DFT results

## (101)-oriented alpha-cristobalite SiO2 with 4.9 Q3 Si-OH surface sites per nm², band of the Si-O stretch of O bonded to Ru and Si (one mode per cell) at the reacting site before the step O-Ru(C5H5)* + H2O + H2O → O-Ru(OH)* + CpH + H2O (earlier: RuCp2 binds at O-H and loses Cp as CpH), simulation cell of 1.6 nm²
r²SCAN+rVV10 results
average bond length for the stretching mode: 1.592 angstrom
longitudinal interatomic force constant (Cartesian IFC) of the bond: 31.0 eV/Å²
relative weight of the specified vibration in the band: 79 %